- Co(0001) (clean surface), reaction Hf(OiPr)4 → C12H27HfO4* + H* (by C-H scission; Hf(OiPr)4 = tetraisopropoxohafnium), surface cell area 1.47 nm²: rev-vdW-DF2//r²SCAN+rVV10 (remark: r2SCAN+rVV10 missed its lab check on barriers) activation energy Ea referenced to the adsorbed state 0.79 eV, transition-state energy referenced to the reactants at infinite separation -1.16 eV
- Ru(0001) (clean surface), reaction MeSO3H → CH3O3S* + H* (by C-H scission; MeSO3H = methanesulfonic acid), surface cell area 1.01 nm²: RPBE//r²SCAN+rVV10 (remark: r2SCAN+rVV10 missed its lab check on barriers; a lower, reacted state exists) activation energy Ea referenced to the adsorbed state 0.87 eV
- β-Si3N4(0001) with surface group densities of 6.0 nm⁻² (OH) and 6.0 nm⁻² (NH), reaction N-H* + Ru(C6H6)(chd) → N-Ru(chd)(C6H6·H)* (Ru(C6H6)(chd) = (benzene)(1,3-cyclohexadiene)ruthenium), surface cell area 1.50 nm²: optB88-vdW//r²SCAN+rVV10 (remark: r2SCAN+rVV10 missed its lab check on barriers; a lower path may exist; a structure isn't fully relaxed; other bonds change too; the saddle may be that of another motion; the slab has a lower form) activation energy Ea referenced to the adsorbed state 3.09 eV, transition-state energy referenced to the reactants at infinite separation 2.23 eV
- clean TiN(100) surface, reaction Mo(CO)6 → Mo(CO)5* + CO* at a full inhibitor layer of acetylacetone (enol) (bound by Hacac → C5H7O2* + ½ H2; 3.4 per nm²), surface cell area 1.78 nm²: r²SCAN+rVV10 (remark: not checked against measurements; its electronic state is in doubt) activation energy Ea referenced to the adsorbed state 1.60 eV
- amorphous WO3 with 4.1 OH per nm² (a model of tungsten's native oxide), carrying the product of Mo(C6H6)2 → Mo(C6H6)* + C6H6, reaction Mo(C6H6)* + H2 → MoH(C6H6)* + H* (with that H on an atom that held the fragment), surface cell area 1.46 nm²: rev-vdW-DF2//r²SCAN+rVV10 (remark: not checked against measurements; a higher saddle may lie on the way; a lower path may exist; a spin crossing wasn't calculated; its electronic state is in doubt; one patch of a glass that a learned potential made; the precursor's own reaction is doubtful) activation energy Ea referenced to the adsorbed state 0.86 eV, transition-state energy referenced to the reactants at infinite separation 0.76 eV
- bare cubic TaN(100), distorted, reaction RuCpEt(CO)2 → Ru(C5H5)(CO)2* + Et* (RuCpEt(CO)2 = dicarbonyl(cyclopentadienyl)(ethyl)ruthenium), 1.54 nm² cell: r²SCAN+rVV10 (remark: this method missed its lab check on barriers; a structure isn't fully relaxed; the ideal slab's distortion is peculiar to this cell) activation energy Ea referenced to the adsorbed state 0.58 eV, transition-state energy referenced to the reactants at infinite separation -2.40 eV
- hydroxylated hexagonal La2O3(0001) (10.0 OH/nm²), reaction [C4H9S]* + Ru(EtCp)2 → EtCp* + [C4H9S]Ru(EtCp) (Ru(EtCp)2 = bis(ethylcyclopentadienyl)ruthenium) at a full inhibitor layer of butanethiol (bound by BuSH + OH* → C4H9S* + H2O; 5.8 per nm²), surface cell area 1.20 nm²: rev-vdW-DF2//r²SCAN+rVV10 (remark: not checked against measurements; crowded by its periodic images; from a constrained structure, not a true saddle; the slab has a lower form; the surface has many forms, and lower ones may exist) activation energy Ea referenced to the adsorbed state 10.88 eV
- Si0.5Ge0.5(100)-2×1 surface with one hydrogen atom bonded to each end of every dimer, reaction Si-H* + Hf(NEtMe)4 → Si-NEtMe* + HfH(NEtMe)3 (Hf(NEtMe)4 = tetrakis(ethylmethylamido)hafnium), surface cell area 1.22 nm²: r²SCAN+rVV10 (remark: this method missed its lab check on barriers; a lower path may exist; crowded by its periodic images; one random arrangement of the alloy) activation energy Ea referenced to the adsorbed state 0.89 eV, transition-state energy referenced to the reactants at infinite separation 0.05 eV
- hydroxylated α-cristobalite SiO2(101) (4.9 single silanols/nm²), reaction O-H* + Ru(tmm)(CO)3 → O-Ru(CO)3(tmm·H)* (Ru(tmm)(CO)3 = tricarbonyl(trimethylenemethane)ruthenium), surface cell area 1.63 nm²: ωB97M-V//r²SCAN+rVV10 (remark: r2SCAN+rVV10 missed its lab check on barriers; the saddle may be that of another motion) activation energy Ea referenced to the adsorbed state 1.33 eV, transition-state energy referenced to the reactants at infinite separation 0.74 eV
- NH2/H-terminated Si(100)-(2×1) (one of each per dimer, all NH2 on the same side of the dimer row), reaction Si-H* + Ru(dmbd)(CO)3 → Si-Ru(CO)3(dmbd·H)* (Ru(dmbd)(CO)3 = tricarbonyl(2,3-dimethylbutadiene)ruthenium), surface cell area 1.18 nm²: HSE06-D3(BJ)//r²SCAN+rVV10 (remark: r2SCAN+rVV10 missed its lab check on barriers; the saddle may be that of another motion) activation energy Ea referenced to the adsorbed state 1.51 eV, transition-state energy referenced to the reactants at infinite separation 0.83 eV
- OH-terminated monoclinic HfO2(-111) (2.3 terminal and 2.3 bridging OH nm⁻²), reaction Ru(EtCp)2 → Ru(EtCp)* + EtCp* (Ru(EtCp)2 = bis(ethylcyclopentadienyl)ruthenium), surface cell area 1.31 nm²: optB88-vdW//r²SCAN+rVV10 (remark: r2SCAN+rVV10 missed its lab check on barriers) activation energy Ea referenced to the adsorbed state 2.54 eV, transition-state energy referenced to the reactants at infinite separation 1.38 eV
- amorphous MoO3 with 4.1 OH per nm² (a model of molybdenum's native oxide), carrying the product of O-H* + Ru(EtCp)(dmpd) → O-Ru(EtCp)* + Hdmpd, reaction Ru(EtCp)* + H2 → RuH* + EtCpH, surface cell area 1.46 nm²: r²SCAN+rVV10 (remark: not checked against measurements; from a constrained structure, not a true saddle; one patch of a glass that a learned potential made; the precursor's own reaction is doubtful) activation energy Ea referenced to the adsorbed state 1.03 eV, transition-state energy referenced to the reactants at infinite separation 0.95 eV
- 4H-SiC(0001), with one OH on each top Si atom, reaction O-H* + HfCp(NMe2)3 → O-Hf(C5H5)(NMe2)2* + HNMe2 (HfCp(NMe2)3 = (cyclopentadienyl)tris(dimethylamido)hafnium), 0.98 nm² cell: r²SCAN+rVV10 (remark: this method missed its lab check on barriers; a higher saddle may lie on the way; on the hexagonally stacked one of this polytype's two terraces) activation energy Ea referenced to the adsorbed state 0.21 eV, transition-state energy referenced to the reactants at infinite separation -0.56 eV
- W(110) (clean surface), reaction C2H5S* + H2O → EtSH + OH* at a full inhibitor layer of ethanethiol (bound by EtSH → C2H5S* + ½ H2; 6.1 per nm²), surface cell area 1.48 nm²: RPBE//r²SCAN+rVV10 (remark: r2SCAN+rVV10 missed its lab check on layers' densities and losses) activation energy Ea referenced to the adsorbed state 1.44 eV, transition-state energy referenced to the reactants at infinite separation 1.45 eV, reaction energy from the separated reactants to the adsorbed products 1.28 eV, overall energy change of reaction from isolated reactants to isolated products 0.84 eV, energy cost of desorbing the volatile by-product -0.44 eV
- Cu(111) (clean surface), reaction SiMe2Cl2 → C2H5Cl2Si* + H* (by C-H scission; SiMe2Cl2 = dichlorodimethylsilane), surface cell area 0.88 nm²: optB88-vdW//r²SCAN+rVV10 (remark: r2SCAN+rVV10 missed its lab check on barriers) activation energy Ea referenced to the adsorbed state 1.57 eV, transition-state energy referenced to the reactants at infinite separation 1.05 eV
- hydroxylated m-ZrO2(-111) with 4.5 bridging OH/nm², reaction O-H* + Ru(EtCp)(dmpd) → O-Ru(EtCp)* + Hdmpd (Ru(EtCp)(dmpd) = (2,4-dimethylpentadienyl)(ethylcyclopentadienyl)ruthenium), surface cell area 1.33 nm²: ωB97M-V//r²SCAN+rVV10 (remark: r2SCAN+rVV10 missed its lab check on barriers) activation energy Ea referenced to the adsorbed state 1.62 eV, transition-state energy referenced to the reactants at infinite separation 0.47 eV
- bare noncrystalline Al2O3, reaction [C6H5N]H* + Ru(EtCp)2 → [C6H5N]Ru(EtCp)* + EtCpH (Ru(EtCp)2 = bis(ethylcyclopentadienyl)ruthenium) at a full inhibitor layer of aniline (bound by aniline → C6H6N* + H*; 2.7 per nm²), less one molecule per cell,, surface cell area 1.11 nm²: optB88-vdW//r²SCAN+rVV10 (remark: not checked against measurements; crowded by its periodic images; one patch of a glass that a learned potential made) activation energy Ea referenced to the adsorbed state 3.75 eV
- Ge(100)-(2×1), with one H on each dimer atom, reaction PH2(tBu) → PH2* + tBu* (PH2(tBu) = (tert-butyl)phosphine), 1.28 nm² cell: r²SCAN+rVV10 (remark: this method missed its lab check on barriers; a higher saddle may lie on the way; a lower path may exist) activation energy Ea referenced to the adsorbed state 3.21 eV, transition-state energy referenced to the reactants at infinite separation 2.86 eV
- Pt(111) (clean surface), reaction Ru(chd)(CO)3 → Ru(chd)(CO)2* + CO* (Ru(chd)(CO)3 = tricarbonyl(1,3-cyclohexadiene)ruthenium), surface cell area 1.07 nm²: rev-vdW-DF2//r²SCAN+rVV10 (remark: r2SCAN+rVV10 missed its lab check on barriers; a higher saddle may lie on the way; an unconfirmed saddle; its electronic state is in doubt; the adsorbed molecule has a nearly broken bond) activation energy Ea referenced to the adsorbed state 0.12 eV
- bare Rh(111), reaction MoCl5 → MoCl4* + Cl* at a full inhibitor layer of butanethiol (bound by BuSH → C4H9S* + ½ H2; 7.0 per nm²), 0.99 nm² cell: r²SCAN+rVV10 (remark: not checked against measurements; a structure isn't fully relaxed; a surface atom is drawn up, over an unknown barrier; from a constrained structure, not a true saddle; r2SCAN+rVV10's magnetism here may be an artefact; the adsorbed precursor is ionized, so this holds only at about one per cell) activation energy Ea referenced to the adsorbed state 4.56 eV